DFT results

r2SCAN meta-GGA gives Pt8CrO4(SO4)7 (space group P-4) a magnetization M of 0.00 μ_B/atom.
a test of r2SCAN+U's magnetic order (no splitting calculated) gives Cu3MgO4 (space group Pmm2) (remark: not an altermagnet) an average altermagnetic spin splitting (HSE06) of 0.000 eV.
r2SCAN meta-GGA gives Ba2AgTaO5 (space group P21/m) a mean atomic volume of 17.2 Å³/atom.
r2SCAN+rVV10 gives PtTi2Te4 (space group R-3m) a magnetization M of 0.00 μ_B/atom.
r2SCAN meta-GGA gives SrFeCuAs2 (space group P3m1) a rigidity modulus of 36 GPa and an elastic modulus of 91 GPa.
r2SCAN+rVV10 predicts that a (010) slab of CdI2Cl3 (space group P-1) (remark: may be polar) has an E_surf of 0.20 J/m^2.
r2SCAN+rVV10 gives La2Mg2Te5 (space group Pnma) a formation energy from the elements of -1.46 eV atom⁻¹.
r2SCAN+rVV10 gives Au2SnMoS6 (space group P1) a mean atomic volume of 22.7 Å³/atom.